HSE06 run on θ-alumina, N_O–Va_Al center, charge -2, spin 1, on the Al site with 4 O at a mean 1.77 Å and the O site with 3 Al at a mean 1.83 Å, about Cs symmetry, nucleus: Al with 4 O at 1.75 to 1.81 Å, 4.05 Å from the atom with the most spin (remark: the isotropic part lacks core polarization) finished: smallest-magnitude principal value of the ²⁷Al hyperfine tensor = 4.30 MHz, intermediate-magnitude principal component of A(²⁷Al) = 4.55 MHz, ²⁷Al principal hyperfine constant A_ii (largest in magnitude) = 6.68 MHz
HSE06 run on aluminum nitride, point defect Cr_Al, charge +2, spin 1/2, about Cs symmetry, nucleus: Al with 4 N at 1.86 to 1.99 Å, 3.11 Å from the atom with the most spin, mean of 4 alike (remark: the isotropic part lacks core polarization) finished: smallest-magnitude principal value of the ²⁷Al hyperfine tensor = 11.3 MHz, intermediate-magnitude principal component of A(²⁷Al) = 11.6 MHz, ²⁷Al principal hyperfine constant A_ii (largest in magnitude) = 15.6 MHz